Simulation summary

DFT (PBEsol) predicts that a (111)-oriented slab of TeTi3 (about 7 Å thick, with Zr for the outermost Ti) has a N(E) within ~0.2 eV of EF of 1.047 states/eV per atom.
DFT-LDA gives trigonal CaMn2Sb2(11-20) surface (space group P-3m1) (4.2 Å film) (remark: not the ground state) a N(E) within ~0.2 eV of EF of 0.849 states/eV per atom, a spin polarization near the Fermi level of -33.57 % and a maximum site-projected spin moment of 3.682 μB.
TASK predicts that monoclinic BrClTh (space group P2_1/m) (remark: doubtful) has a N(E) within ~0.2 eV of EF of 0.408 states/eV per atom.
DFT-LDA gives the (100) surface of NiSn2 (space group Pnma) (10.1 Å film) a N(E) within ~0.2 eV of EF of 0.644 states/eV per atom.
SG4 predicts that the (001) surface of Zr2Sn (space group Pnma) (18.2 Å film) has a N(E) within ~0.2 eV of EF of 0.984 states/eV per atom.
r2SCAN+SOC gives tetragonal GaNb6Pt (space group I4/mmm) a N(E) within ~0.2 eV of EF of 0.841 states/eV per atom.
HSE03 predicts that TiTaB3 (space group Cmcm) has a N(E) within ~0.2 eV of EF of 0.136 states/eV per atom.
HSE06 hybrid DFT predicts that the (100) surface of BaCu2P2 (space group P4/nmm) (8.5 Å film) has a N(E) within ~0.2 eV of EF of 0.290 states/eV per atom.
HSE06 hybrid DFT gives trigonal Ag2AlY3 (space group P-3m1) a N(E) within ~0.2 eV of EF of 0.576 states/eV per atom.
MS1 gives the (100) surface of Ir8Pd (space group I4/mmm) (8.1 Å film) a N(E) within ~0.2 eV of EF of 1.202 states/eV per atom.
r2SCAN meta-GGA predicts that monoclinic Ge2In4Sr3(110) surface (space group C2/m) (12.9 Å film) has a N(E) within ~0.2 eV of EF of 0.226 states/eV per atom.
DFT (PBEsol) gives tetragonal Al2AuCu3(001) surface (space group I4_1/amd) (17.2 Å film) a N(E) within ~0.2 eV of EF of 0.294 states/eV per atom.
BEEF-vdW gives orthorhombic Nb3RuTa2(010) surface (space group Cmmm) (6.8 Å film) a N(E) within ~0.2 eV of EF of 1.167 states/eV per atom.
r2SCAN meta-GGA gives a (11-20) film of LaYCu2Si2 (about 8 Å thick (on the ordered crystal's own axes), with Ag for the outermost Cu) a N(E) within ~0.2 eV of EF of 0.319 states/eV per atom.
HSE06 hybrid DFT gives trigonal Cu2Mg3Rh(10-10) surface (space group P-3m1) (11.4 Å film) (remark: doubtful) a N(E) within ~0.2 eV of EF of 0.293 states/eV per atom.
DFT (PBEsol) gives hexagonal AuC2GaTi4(11-20) surface (space group P-6m2) (4.6 Å film) a N(E) within ~0.2 eV of EF of 0.783 states/eV per atom.
HSEsol gives the (11-20) surface of SrGa5 (space group P6/mmm) (4.6 Å film) (remark: doubtful) a N(E) within ~0.2 eV of EF of 0.331 states/eV per atom.
r2SCAN+rVV10+SOC predicts that hexagonal LaRuZn(10-10) surface (space group P-62m) (12.0 Å film) has a N(E) within ~0.2 eV of EF of 0.524 states/eV per atom.
MS0 predicts that rhombohedral Al4Ge2LaNi(10-10) surface (space group R-3m) (5.9 Å film) has a N(E) within ~0.2 eV of EF of 0.474 states/eV per atom.
r2SCAN meta-GGA predicts that L12 Pd3Y(111) surface (4.7 Å film) has a N(E) within ~0.2 eV of EF of 0.447 states/eV per atom.
LDA+SOC gives a (0001)-oriented slab of Ag3Au2 (about 12 Å thick ({111} on the underlying cubic axes), with Pd for the outermost Ag) a N(E) within ~0.2 eV of EF of 0.596 states/eV per atom.
r2SCAN+SOC gives tetragonal AgInSn2(110) surface (space group P4/mmm) (4.7 Å film) a N(E) within ~0.2 eV of EF of 0.595 states/eV per atom.
HSE12s predicts that the (110) surface of Ti3MoRh2 (space group P4/mmm) (4.4 Å film) (remark: doubtful) has a N(E) within ~0.2 eV of EF of 0.798 states/eV per atom.
DFT-LDA predicts that a nanosheet of monoclinic Hf2S5Te3Zr2 (space group Pm) (3 layers) has a N(E) within ~0.2 eV of EF of 0.125 states/eV per atom.
DFT (PBEsol) predicts that the (110) surface of Sr2Pd3 (space group Cmce) (9.7 Å film) has a N(E) within ~0.2 eV of EF of 0.443 states/eV per atom.
DFT (PBEsol) gives a (001)-oriented slab of Hf2IrPd (about 9 Å thick (on the ordered crystal's own axes)) a N(E) within ~0.2 eV of EF of 0.682 states/eV per atom.
WC gives a (10-10)-oriented slab of GaYZn2 (about 7 Å thick (on the ordered crystal's own axes), with La for the outermost Y) a N(E) within ~0.2 eV of EF of 0.529 states/eV per atom.
r2SCAN meta-GGA predicts that monoclinic Se4Ti3(010) surface (space group C2/m) (5.2 Å film) has a N(E) within ~0.2 eV of EF of 0.573 states/eV per atom.
r2SCAN meta-GGA gives tetragonal GdMn2Si2 (space group I4/mmm) a N(E) within ~0.2 eV of EF of 0.586 states/eV per atom, a spin polarization near the Fermi level of -31.76 % and a maximum site-projected spin moment of 7.024 μB.
vdW-DF3-opt1 predicts that hexagonal IrScTi (space group P-62m) has a N(E) within ~0.2 eV of EF of 1.214 states/eV per atom.
PBEsol+SOC predicts that hexagonal CuGaU(10-10) surface (space group P6_3/mmc) (7.9 Å film) has a N(E) within ~0.2 eV of EF of 1.688 states/eV per atom, a maximum site-projected spin moment of 1.939 μB and a maximum absolute site-resolved orbital moment m_orb of 1.022 μB.
DFT (PBEsol) predicts that Pd (palladium) has a N(E) within ~0.2 eV of EF of 2.200 states/eV per atom and a mean carrier speed at the Fermi energy of 2.977 10⁵ m/s.